Simulation summary

Within rev-vdW-DF2//r²SCAN+rVV10, the removal of one surface atom as SiH2(g) on H-terminated Si(111) (one H per top Si atom) with 10.4 H per nm² additionally adsorbed (surface unit cell of 1.15 nm²) (remark: not checked against measurements; a rebuilt layer, which a real surface needn't reach; an upper bound) is found to have an energy cost of removal at the easiest site found, with any ligands abstracted from the surface of 4.49 eV.